With r2SCAN+D3(BJ), we obtain for a neutral Hg-site vacancy in Cd1 Hg2 S3 [I4̄m2] (30-atom cell, μi = μi(pure element)) (remark: doubtful: it includes the strain energy of another functional's geometry) an E_f of 3.03 eV.

With r2SCAN+D3(BJ), we obtain for a neutral Se-site vacancy (site 2 of 5) in ordered Hf₀.₆Ti₀.₄Se₂ [P3̄m1] (45-site supercell) an average outward displacement of the defect's nearest neighbors of 0.361 Å and a maximum change in position of a host atom of 0.388 Å.

With r2SCAN meta-GGA, we obtain for Hf1 Mo1 O4 [I4₁/amd] an average electron effective mass of 1.03 mₑ.

Calculations on a neutral Y-site vacancy in Au1 Si1 Y1 [P6₃/mmc] (24-atom cell, μi = μi(pure element)) with r2SCAN meta-GGA yield an E_f of 4.31 eV.

Calculations on Lu replacing Sc in Heusler ScCu₂Ga (site fraction 1/8) with rev-vdW-DF2 (remark: doubtful: it includes the strain energy of another functional's geometry) yield a substitution energy E_sub of 0.23 eV.

With vdW-DF-cx+U+SOC, we obtain for Mg2 Ni1 O4 Zn1 [Cmmm] (remark: not the ground state) a total magnetic moment per atom of 0.25 μ_B/atom.

With DFT (PBEsol), we obtain for a (112̄0)-oriented Ge1 Mn1 Pt1 surface [P6̄m2] (8.5 Å thin film) a surface energy per unit area of 1.52 J/m².

With r2SCAN meta-GGA, we obtain for C3 Ga1 Ge1 N1 Si2 [Pm] a computed energy gap of 2.77 eV.

With HSE06 hybrid DFT, we obtain for TlMnAlF6 [P312] a computed widest DOS gap near the Fermi level EF of 5.370 eV, a computed highest occupied to lowest unoccupied eigenvalue gap of 5.370 eV and a largest atomic spin magnetic moment of 4.475 μB.

With HSE06 hybrid DFT, we obtain for Fe replacing In in indium(III) sulfide (In₂S₃) [R3̄c] (site fraction 1/16) a substitution energy E_sub of 0.61 eV.

With HSE06 hybrid DFT, we obtain for a (100)-oriented Cr1 Ru2 surface [C2/m] (18.5 Å thin film) (remark: doubtful: it includes the strain energy of another functional's geometry) a surface energy per unit area of 2.91 J/m².

With TM, we obtain for a (112̄0)-oriented Pd1 Se1 Y2 surface [R3̄m] (3.9 Å thin film) an electronic density of states near the Fermi level (within about 0.2 eV) of 0.584 states/eV per atom.

Calculations on Sr substituting for Na in KNa2BO3 [Pmmn] (1 in 8) with r2SCAN meta-GGA (remark: doubtful) yield a total spin moment ms of the cell of 0.088 μB and a largest atomic spin magnetic moment of 0.002 μB.

With LC-ωPBE+SOC, we obtain for P replacing Sb (next to 4 In) in ordered In₀.₇₅Al₀.₂₅As₀.₅Sb₀.₅ [Pmm2] (site fraction 1/8) a computed widest DOS gap near the Fermi level EF of 4.893 eV and a computed highest occupied to lowest unoccupied eigenvalue gap of 4.893 eV.

With DFT-LDA, we obtain for ordered AuAl₀.₅Ga₀.₅GeSe₄ [C2] (remark: doubtful: it includes the strain energy of another functional's geometry) a formation energy per atom of -0.32 eV per atom.

Calculations on a neutral Ir-site vacancy in Ir2 Pd1 Ti3 [P4/mmm] (24-atom cell, μi = μi(pure element)) with SOGGA11 yield an E_f of 2.15 eV.

With HSE06+D3(BJ), we obtain for a neutral Se-on-Pt antisite (site 1 of 4) in Pt4 S3 Se7 Ti1 [P3m1] (45-atom cell, μi = μi(pure element)) (remark: doubtful: it includes the strain energy of another functional's geometry) an E_f of 1.99 eV.

With DFT-LDA, we obtain for the (11-20) surface of BeCdHgS3 [P3m1] (3.9 Å film) an electron affinity of 4.16 eV.

With r2SCAN meta-GGA, we obtain for neutral interstitial N in Ir6 Nb1 Ti5 [Immm] (24-atom cell, μi = μi(pure element)) an E_f of -1.22 eV.

Calculations on Ni1 Sb1 Sn1 [R3̄m] with DFT (PBEsol) yield an electronic density of states near the Fermi level (within about 0.2 eV) of 0.519 states/eV per atom.

With DFT (PBEsol), we obtain for a sheet of Ni1 O8 Pt3 [R3̄m] (1-layer-thick film) an average electron effective mass of 3.36 mₑ.

Calculations on Ge replacing Ti in cubic dititanium carbide (site fraction 1/32) with MACE-MPA-0 (machine-learned potential) yield a substitution energy E_sub of 2.14 eV.

With DFT (PBEsol), we obtain for a neutral Ge-site vacancy in Cd1 Ge1 Li2 [Fm3̄m] (32-site supercell) (remark: doubtful) an electronic density of states near the Fermi level (within about 0.4 eV) of 0.293 states/eV per atom.

Calculations on Bi replacing S (site 3 of 3) in ordered Cd₀.₂₅Zn₀.₇₅S₀.₇₅Te₀.₂₅ [Cm] (site fraction 1/12) with DFT (PBEsol) yield a substitution energy E_sub of 2.55 eV.